1. NaLi3Te2 in P-4m2: GGA-PBEsol Debye temperature from elastic constants 236.1 K
2. CsVTeSe2 in P-1: GGA-PBEsol Debye temperature from elastic constants 120.1 K
3. Ag8B3C in Pm-3m: PET-OMAD-S (machine-learned potential) Debye temperature from elastic constants 309.6 K
4. CaSnSe2 in R-3m: r²SCAN Debye temperature from elastic constants 277.7 K
5. Cu2InGaO4 in P2/m: r²SCAN Debye temperature from elastic constants 407.8 K
6. SrAgO2 in P4/mmm: DFT-LDA Debye temperature from elastic constants 408.4 K
7. HfVCSi in Pmn2_1: GGA-PBEsol Debye temperature from elastic constants 420.0 K
8. Be2CuInTe4 in I-42m: DFT-LDA Debye temperature from elastic constants 255.4 K
9. ZnSiO3 in Amm2: PBE0+SOC Debye temperature from elastic constants 514.4 K
10. TaW5 in Cmmm: HISS Debye temperature from elastic constants 382.6 K
11. Rb2CuAgZn2Se4 in C2/m: GGA-PBEsol Debye temperature from elastic constants 142.8 K
12. Ni2WCu in P4/mmm: r²SCAN Debye temperature from elastic constants 390.3 K
13. NbRhPtCu in I-4m2: GGA-PBEsol Debye temperature from elastic constants 378.6 K
14. Li2ThGeSe2S2 in P2/m: PET-MAD-S 1.6 (machine-learned potential) Debye temperature from elastic constants 272.8 K
15. Sc4PSb3 in Cmmm: GGA-PBEsol Debye temperature from elastic constants 330.2 K
16. Ti3Zn2Al in Cmmm: GGA-PBEsol Debye temperature from elastic constants 408.8 K